Si(100)-2×1 with both atoms of every dimer capped by a single H, reaction Si-H* + HfCp(NMe2)3 → Si-Hf(C5H5)(NMe2)2* + HNMe2 (ligand exchange on a hydrogen-ended surface), 1.18 nm² supercell | r2SCAN+rVV10 | Hf-Si bond length of the newly formed bond in the product 2.82 Å